First-principles data

## amorphous mixed oxide of indium, gallium and zinc in the atomic proportions 3:1:2, Ga atom (bonded to 4 O at 1.80 to 1.91 Å), quenched, defect-free, sample ID 6
LAK on r²SCAN geometries results
remark: such values missed their lab check; a learned potential made the glass
⁷¹Ga quadrupolar coupling constant C_Q: 25.5 MHz

## amorphous mixed oxide of indium, gallium and zinc in the atomic proportions 2:2:1, Ga atom (bonded to 4 O; 3.63 Å from the defect) at interstitial H (charge +1; as a hydroxyl; nearest metals Zn at 2.4 Å, In at 2.6 Å, In at 2.7 Å, Zn at 2.8 Å and Ga at 2.9 Å)
HSE06 on r²SCAN geometries results
remark: such values missed their lab check; a learned potential made the glass
⁷¹Ga quadrupolar coupling constant C_Q: -14.6 MHz

## amorphous mixed oxide of indium, gallium and zinc in the atomic proportions 1:4:1, Ga atom (bonded to 5 O; 3.58 Å from the defect) at an O vacancy (charge +2; the missing O was bonded to 1 In and 2 Ga; nearest metals Ga at 2.4 Å, In at 2.5 Å, Ga at 2.9 Å, Ga at 2.9 Å and Ga at 3.3 Å)
r²SCAN results
remark: such values missed their lab check; a learned potential made the glass
⁷¹Ga quadrupolar coupling constant C_Q: -23.4 MHz
quadrupole asymmetry parameter η: 0.12

## amorphous InGaZnO4 (cooled at 270 K/ps), Ga atom (bonded to 4 O; 3.54 Å from the defect) at an O vacancy holding one H (charge -1; as H on metal; the missing O was bonded to 2 In and 1 Ga; nearest metals Ga at 1.6 Å, In at 2.1 Å, In at 2.7 Å, Ga at 3.5 Å and Ga at 3.6 Å)
r²SCAN results
remark: such values missed their lab check; a learned potential made the glass; it may ionize in a larger cell; metals trap two of the electrons, and in HSE06 such forms are almost never as stable as charge +1; the sign means little, as η is near 1
⁷¹Ga quadrupolar coupling constant C_Q: 15.2 MHz
quadrupole asymmetry parameter η: 0.97

## amorphous mixed oxide of indium, gallium and zinc in the atomic proportions 1:1:4, Ga atom (bonded to 4 O; 3.14 Å from the defect) at an O vacancy holding one H (charge -1; as H on metal; the missing O was bonded to 2 Ga and 1 Zn; nearest metals Ga at 1.8 Å, Zn at 1.9 Å, Ga at 2.7 Å, Ga at 3.1 Å and Ga at 3.4 Å)
HSE06 on r²SCAN geometries results
remark: such values missed their lab check; a learned potential made the glass; it may ionize in a larger cell; metals trap two of the electrons, and in HSE06 such forms are almost never as stable as charge +1
⁷¹Ga quadrupolar coupling constant C_Q: -9.8 MHz

## amorphous mixed oxide of indium, gallium and zinc in the atomic proportions 1:3:2, Ga atom (bonded to 4 O at 1.81 to 1.89 Å) (the lower in coupling of 2 such), quenched, defect-free, sample ID 7
r²SCAN results
remark: such values missed their lab check; a learned potential made the glass
⁷¹Ga quadrupolar coupling constant C_Q: -6.9 MHz
quadrupole asymmetry parameter η: 0.42

## amorphous Ga2O3, Ga atom (with a share of the trapped electrons; neighbours O at 1.85, 1.93, 2.04 and 2.12 Å; nearest metal Ga at 2.48 Å; 2.69 Å from the defect) at interstitial H (charge -1; as a hydroxyl; nearest metals Ga at 2.4 Å, Ga at 2.7 Å, Ga at 3.6 Å, Ga at 3.7 Å and Ga at 3.7 Å)
HSE06 on r²SCAN geometries results
remark: such values missed their lab check; a learned potential made the glass; metals trap two of the electrons, and in HSE06 such forms are almost never as stable as charge +1
⁷¹Ga quadrupolar coupling constant C_Q: -16.8 MHz
quadrupole asymmetry parameter η: 0.86

## amorphous In-Ga oxide (In:Ga = 3:1), Ga atom (bonded to 5 O at 1.90 to 1.98 Å), defect-free, quenched sample 2
r²SCAN with semicore states results
remark: such values missed their lab check; a learned potential made the glass
⁷¹Ga quadrupolar coupling constant C_Q: 13.4 MHz

## amorphous In-Ga-O with In:Ga = 1:5, Ga atom (bonded to 4 O; to 5 O without the defect; 2.35 Å from the defect) at an O vacancy (charge 0; the missing O was bonded to 4 Ga; nearest metals Ga at 1.3 Å, Ga at 1.6 Å, Ga at 2.3 Å, Ga at 2.3 Å and Ga at 3.4 Å)
LAK on r²SCAN geometries results
remark: such values missed their lab check; a learned potential made the glass; the sign means little, as η is near 1
⁷¹Ga quadrupolar coupling constant C_Q: -13.4 MHz

## amorphous In-Ga-Zn oxide (In:Ga:Zn = 2:1:1), Ga atom (bonded to 4 O; 3.09 Å from the defect) at an O vacancy (charge +2; the missing O was bonded to 3 In and 1 Zn; nearest metals Zn at 2.1 Å, In at 2.2 Å, In at 2.8 Å, In at 2.9 Å and Ga at 3.1 Å)
r²SCAN results
remark: such values missed their lab check; a learned potential made the glass; includes a lasting rearrangement of the glass
⁷¹Ga quadrupolar coupling constant C_Q: 14.0 MHz
quadrupole asymmetry parameter η: 0.71

## amorphous mixed oxide of indium, gallium and zinc in the atomic proportions 1:2:1, Ga atom (bonded to 4 O; to 5 O without the defect; 2.45 Å from the defect) at an O vacancy holding two H (charge +2; as one H on metal and a hydroxyl; the missing O was bonded to 1 Ga and 3 Zn; nearest metals Zn at 1.8 Å, Zn at 1.9 Å, Zn at 2.1 Å, Ga at 2.4 Å and In at 3.4 Å)
r²SCAN results
remark: such values missed their lab check; a learned potential made the glass
⁷¹Ga quadrupolar coupling constant C_Q: 13.9 MHz
quadrupole asymmetry parameter η: 0.84

## amorphous In-Ga-O with In:Ga = 1:2, Ga atom (bonded to 5 O; 3.72 Å from the defect) at an O vacancy holding two H (charge +2; as one H on metal and a hydroxyl; the missing O was bonded to 1 In and 2 Ga; nearest metals Ga at 1.8 Å, In at 2.1 Å, Ga at 2.2 Å, In at 3.3 Å and Ga at 3.6 Å)
HSE06 on r²SCAN geometries results
remark: such values missed their lab check; a learned potential made the glass; the structure isn't a minimum in HSE06
⁷¹Ga quadrupolar coupling constant C_Q: 11.3 MHz

## amorphous Ga-Zn-O with Ga:Zn = 5:1, Ga atom (bonded to 4 O; to 5 O without the defect; 3.82 Å from the defect) at interstitial H (charge -1; as H on metal; nearest metals Ga at 1.5 Å, Ga at 1.8 Å, Ga at 3.0 Å, Ga at 3.1 Å and Ga at 3.2 Å)
LAK on r²SCAN geometries results
remark: such values missed their lab check; a learned potential made the glass; usually not the lowest form at this charge
⁷¹Ga quadrupolar coupling constant C_Q: 14.9 MHz

## amorphous mixed oxide of indium, gallium and zinc in the atomic proportions 4:1:1, Ga atom (bonded to 5 O; 3.85 Å from the defect) at interstitial H (charge -1; as H on metal; nearest metals In at 1.9 Å, In at 2.2 Å, In at 2.5 Å, In at 2.6 Å and Zn at 3.2 Å)
r²SCAN results
remark: such values missed their lab check; a learned potential made the glass; usually not the lowest form at this charge; includes a lasting rearrangement of the glass
⁷¹Ga quadrupolar coupling constant C_Q: 8.1 MHz
quadrupole asymmetry parameter η: 0.81

## amorphous mixed oxide of indium, gallium and zinc in the atomic proportions 2:3:1, Ga atom (bonded to 4 O; 3.94 Å from the defect) at interstitial H (charge +1; as a hydroxyl; nearest metals Ga at 2.4 Å, In at 2.4 Å, Zn at 2.5 Å, Ga at 2.6 Å and Ga at 2.9 Å)
HSE06 on r²SCAN geometries results
remark: such values missed their lab check; a learned potential made the glass
⁷¹Ga quadrupolar coupling constant C_Q: -15.1 MHz

## amorphous In-Ga-O with In:Ga = 1:1, Ga atom (bonded to 4 O; to 5 O without the defect; 3.98 Å from the defect) at an O vacancy holding one H (charge +1; as H on metal; the missing O was bonded to 2 In and 2 Ga; nearest metals In at 2.2 Å, Ga at 2.4 Å, Ga at 2.4 Å, In at 2.8 Å and Ga at 3.4 Å)
HSE06 on r²SCAN geometries results
remark: such values missed their lab check; a learned potential made the glass
⁷¹Ga quadrupolar coupling constant C_Q: -24.7 MHz

## amorphous Ga-Zn oxide (Ga:Zn = 1:5), Ga atom (bonded to 4 O; 3.69 Å from the defect) at an O vacancy holding two H (charge 0; as two H on metals; the missing O was bonded to 2 Ga and 1 Zn; nearest metals Ga at 1.7 Å, Zn at 1.9 Å, Ga at 2.9 Å, Zn at 3.4 Å and Zn at 3.6 Å)
r²SCAN results
remark: such values missed their lab check; a learned potential made the glass; includes a lasting rearrangement of the glass
⁷¹Ga quadrupolar coupling constant C_Q: 20.7 MHz
quadrupole asymmetry parameter η: 0.61

## amorphous Ga-Zn oxide (Ga:Zn = 1:2), Ga atom (bonded to 4 O; 3.42 Å from the defect) at an O vacancy holding two H (charge 0; as two H on metals; the missing O was bonded to 2 Ga and 1 Zn; nearest metals Ga at 1.8 Å, Zn at 2.0 Å, Zn at 2.5 Å, Zn at 2.6 Å and Zn at 3.5 Å)
r²SCAN results
remark: such values missed their lab check; a learned potential made the glass; includes a lasting rearrangement of the glass
⁷¹Ga quadrupolar coupling constant C_Q: 11.9 MHz
quadrupole asymmetry parameter η: 0.59

## amorphous In-Ga-O with In:Ga = 2:1, Ga atom (bonded to 6 O; 3.96 Å from the defect) at interstitial H (charge -1; as H on metal; nearest metals In at 1.8 Å, In at 2.2 Å, Ga at 2.3 Å, In at 2.6 Å and Ga at 3.5 Å)
r²SCAN results
remark: such values missed their lab check; a learned potential made the glass; usually not the lowest form at this charge
⁷¹Ga quadrupolar coupling constant C_Q: -17.0 MHz
quadrupole asymmetry parameter η: 0.86

## amorphous mixed oxide of indium, gallium and zinc in the atomic proportions 1:3:6, Ga atom (bonded to 4 O; 2.76 Å from the defect) at an O vacancy holding one H (charge -1; as H on metal; the missing O was bonded to 2 Ga and 1 Zn; nearest metals Ga at 1.8 Å, Zn at 2.0 Å, Ga at 2.4 Å, Zn at 2.5 Å and Zn at 3.1 Å)
HSE06 on r²SCAN geometries results
remark: such values missed their lab check; a learned potential made the glass; it may ionize in a larger cell; metals trap two of the electrons, and in HSE06 such forms are almost never as stable as charge +1
⁷¹Ga quadrupolar coupling constant C_Q: -16.2 MHz

## amorphous mixed oxide of indium, gallium and zinc in the atomic proportions 5:1:3, Ga atom (bonded to 4 O; 3.78 Å from the defect) at an O vacancy holding one H (charge +1; as H on metal; the missing O was bonded to 3 In and 1 Zn; nearest metals Zn at 1.8 Å, In at 2.2 Å, In at 2.3 Å, In at 2.5 Å and In at 3.6 Å)
LAK on r²SCAN geometries results
remark: such values missed their lab check; a learned potential made the glass
⁷¹Ga quadrupolar coupling constant C_Q: 14.9 MHz

## amorphous mixed oxide of indium, gallium and zinc in the atomic proportions 3:2:1, Ga atom (bonded to 4 O; 3.72 Å from the defect) at an O vacancy (charge 0; the missing O was bonded to 2 In and 1 Ga; nearest metals In at 1.7 Å, In at 1.8 Å, Ga at 2.4 Å, In at 3.0 Å and Ga at 3.4 Å)
LAK on r²SCAN geometries results
remark: such values missed their lab check; a learned potential made the glass; the sign means little, as η is near 1
⁷¹Ga quadrupolar coupling constant C_Q: -12.2 MHz

## amorphous mixed oxide of indium, gallium and zinc in the atomic proportions 10:1:1, Ga atom (bonded to 4 O; 3.21 Å from the defect) at an O vacancy holding two H (charge +2; as one H on metal and a hydroxyl; the missing O was bonded to 3 In; nearest metals In at 1.8 Å, In at 2.3 Å, In at 2.3 Å, In at 3.2 Å and In at 3.6 Å)
r²SCAN results
remark: such values missed their lab check; a learned potential made the glass
⁷¹Ga quadrupolar coupling constant C_Q: 12.2 MHz
quadrupole asymmetry parameter η: 0.84